Simulation summary

Task: estimate the revPBE result for B6N5P (space group R3) (-3.6% biaxial strain in the (0001) plane).
Answer: hole conductivity effective mass (directional harmonic mean) 0.750 mₑ

Task: estimate the PET-OMAD-S (machine-learned potential) result for Ti₄Si₃Ge (space group P2/m) (-1% biaxial strain parallel to (100)).
Answer: E(ε) − E(0) 1.318 meV atom⁻¹ and half-trace of the in-plane stress tensor (compression negative) -1.649 GPa

Q: What does HSE03 give for SnSi₃Ge₄ (space group I2₁2₁2₁)?
A: The theoretical energy gap is 0.75 eV.

Q: What does GGA-PBE give for CdZn6O7 (space group Imm2)?
A: The ρ_calc is 5.642 g/cm³, the average nearest-neighbor distance is 2.017 Å, the length of lattice vector a is 3.312 Å, the lattice parameter b is 23.38 Å, the lattice constant c is 4.687 Å and the average of the 4 shortest interatomic distances from the Cd site is 2.213 Å.